At the DFT (PBEsol) level, Y2Ga6As7N [No. 38] (remark: doubtful: the cell and its end members may not have kept one structure) shows a formation energy referenced to the Pmm2 phases of YGa3N4 and YGa3As4 of 56.60 meV per atom.